Calculated properties

- Ca3La3(BO3)5 (P63mc): DFT (r2SCAN) (remark: without LO-TO splitting) maximum zone-center phonon frequency (no LO-TO splitting) 1341 1/cm